| compound | system | method | remark | result |
|---|---|---|---|---|
| N on O's site with added F near the interface of amorphous SiO2 on amorphous InGaZnO4 | 6.5 Å into the amorphous InGaZnO4 from interface 1 | r2SCAN | one site in one model; the glass itself may hold the carrier; includes a wider rearrangement of the stack; an unsure charge correction; its depth differs with its charge; the same calculation in HSE06 missed its lab check | Et − Ev (+3/-2), a-InGaZnO4 1.30 eV |
| Sn on Ga's site with added H near the interface of amorphous Al2O3 on amorphous InGaZnO4 | 2.5 Å into the amorphous InGaZnO4 from interface 2 | TASK | one site in one model; the glass itself may hold the carrier; includes a wider rearrangement of the stack; the same calculation in HSE06 missed its lab check | Et − Ev (+2/0), a-InGaZnO4 2.14 eV |